Calculated properties

Calculations on Ba3Al6Si2O16 in C2 with PBEsol yield a compression modulus of 72 GPa. With r2SCAN+rVV10, we obtain for 2H-NbTe2 in P63/mmc a compression modulus of 33 GPa. Calculations on Ag4Au3Zn in P4/mmm with r2SCAN yield a compression modulus of 124 GPa. With r2SCAN, we obtain for Ta3V3C in P4/mmm a compression modulus of 202 GPa. Calculations on NaFe4P12 in Im-3 with r2SCAN yield a compression modulus of 144 GPa. Calculations on LaSm2Th4N7 in P1 with r2SCAN yield a compression modulus of 167 GPa. Calculations on CaMnAlF7 in P2/m with r2SCAN+U yield a compression modulus of 69 GPa. Calculations on SrPb4Se5 in R-3m with r2SCAN+rVV10 yield a compression modulus of 53 GPa.